DFT results

A15 Mo3Al (Pm-3n), Ag_Mo defect, 1/24 substitution; DFT (PBEsol); substitution energy 2.5 eV
cadmium sulphide (CdS) (Pmmn), Se_S defect (site 1 of 2), 1/12 substitution; HSE06 hybrid DFT (remark: doubtful: it includes the strain energy of another functional's geometry); substitution energy 0.0 eV
V3B2 (P4/mbm), Cd substituting for V (12-fold site), 1 in 18; SOGGA (remark: doubtful: it includes the strain energy of another functional's geometry); substitution energy 3.1 eV
Cs2TaBrI5 (I4mm), Te_Br defect, 1/4 substitution; PET-MAD-S 1.6 (machine-learned potential); substitution energy 0.9 eV
Sc2Si3 (Fdd2), Zr_Sc defect, 1/12 substitution; rev-vdW-DF2 (remark: doubtful: it includes the strain energy of another functional's geometry); substitution energy -0.1 eV
Zr3CoNiSi3 (Amm2), Au substituting for Ni, 1 in 6; MACE-MPA-0 (machine-learned potential); substitution energy 1.2 eV
ordered ZrS0.5Se1.25Te0.25 (P3m1), As_S defect (site 1 of 2), 1/6 substitution; r2SCAN meta-GGA (remark: doubtful: it includes the strain energy of another functional's geometry); substitution energy 2.7 eV
Ge2N2O (Cmc2_1), Br_N defect, 1/16 substitution; DFT-LDA (remark: doubtful: it includes the strain energy of another functional's geometry); substitution energy 3.9 eV